First-principles data

As2S3, two-dimensional (2D) nanosheet, uniaxially strained in-plane by -2%, normal to a shortest lattice vector by PET-MAD-S 1.6 (machine-learned potential) (remark: doubtful: it relaxed to a cell whose proportions differ from the given one's by over 8%) → total energy per atom referenced to zero strain 0.747 meV atom⁻¹, uniaxial stress (tension positive) -0.234 N/m
TiMoTe4, two-dimensional (2D) nanosheet, uniaxial strain of -1% parallel to the shortest primitive vector by SevenNet-l3i5 (machine-learned potential) (remark: doubtful: it relaxed to a cell whose proportions differ from the given one's by over 8%) → total energy per atom referenced to zero strain 0.257 meV atom⁻¹, uniaxial stress (tension positive) -0.216 N/m
InGa3Te4 [No. 156], biaxially strained by +1% in the (0001) plane by MACE-MPA-0+D3(BJ) (machine-learned potential) → total energy per atom referenced to zero strain 1.558 meV atom⁻¹, ⟨σ_∥⟩ (tension positive) 0.800 GPa
AuCuSn2 [No. 164], under uniaxial strain of -3% in the [1-100] direction by GGA-PBE (remark: doubtful) → total energy per atom referenced to zero strain 2.263 meV atom⁻¹
beta-NaFeO2-type MgSiN2, biaxially strained by +1.2% in the (010) plane by PBE+D3(BJ) → total energy per atom referenced to zero strain 2.570 meV atom⁻¹, ⟨σ_∥⟩ (tension positive) 3.434 GPa
W3MoSi8 [P2/m], +1.5% biaxial strain in the (010) plane by PET-MAD-S 1.6 (machine-learned potential) → total energy per atom referenced to zero strain 9.293 meV atom⁻¹, ⟨σ_∥⟩ (tension positive) 7.295 GPa
W7Mo [No. 12], uniaxially strained by +1.6% along [010], zero transverse strain by SevenNet-l3i5 (machine-learned potential) → total energy per atom referenced to zero strain 5.356 meV atom⁻¹, σ (uniaxial, tension positive) 6.530 GPa
Cu2CN2 [No. 139], biaxially strained by -1.5% in the (100) plane by r²SCAN → total energy per atom referenced to zero strain 2.745 meV atom⁻¹, ⟨σ_∥⟩ (tension positive) -2.413 GPa
SrAuBi [P63/mmc], -1% biaxial strain in the (10-10) plane by SevenNet-l3i5 (machine-learned potential) → total energy per atom referenced to zero strain 0.824 meV atom⁻¹, ⟨σ_∥⟩ (tension positive) -0.427 GPa
SnPt3S2Se6, sheet, +1.6% uniaxial strain along a shortest lattice vector by GGA-PBE → total energy per atom referenced to zero strain 2.202 meV atom⁻¹, uniaxial stress (tension positive) 1.124 N/m
CdZn3O4 [No. 6], biaxially strained by -1.5% in the (001) plane by HSE (remark: doubtful: it includes the strain energy of another functional's geometry) → total energy per atom referenced to zero strain -2.171 meV atom⁻¹
TaWN2 [Pmm2], +0.75% biaxial strain in the (001) plane by MACE-MPA-0 (machine-learned potential) → total energy per atom referenced to zero strain 2.498 meV atom⁻¹, ⟨σ_∥⟩ (tension positive) 5.106 GPa
HfSiO4 [No. 166], biaxially strained by +0.75% in the (0001) plane by GGA-PBE → total energy per atom referenced to zero strain 1.051 meV atom⁻¹, ⟨σ_∥⟩ (tension positive) 1.062 GPa
Nb4AsP3 [No. 5], under uniaxial strain of -2.4% in the [010] direction by GGA-PBE → total energy per atom referenced to zero strain 6.157 meV atom⁻¹, σ (uniaxial, tension positive) -4.953 GPa
Li2SbNbO6 [No. 148], uniaxially strained by +2% along [11-20], zero transverse strain by GGA-PBEsol → total energy per atom referenced to zero strain 3.480 meV atom⁻¹, σ (uniaxial, tension positive) 5.254 GPa
La2PbTiO6 [No. 148], +3.6% biaxial strain in (0001), no Poisson relaxation by MACE-MPA-0+D3(BJ) (machine-learned potential) → total energy per atom referenced to zero strain 38.79 meV atom⁻¹, ⟨σ_∥⟩ (tension positive) 10.36 GPa